- RaHfN2 (space group Cmce, #64): HSE06 calculated band gap 1.74 eV
- Co7Al (space group Fm-3m, #225): r2SCAN magnetic moment per atom 1.46 μB per atom
- NaMgSCl (space group Pnma): SCAN average volume per atom 22.0 Å³/atom
- Ga9As8N (space group P1, #1): r2SCAN calculated density 5.41 g/cc, decomposition energy (negative if stable) 85 meV atom⁻¹, cohesive energy (E_coh) 3.35 eV atom⁻¹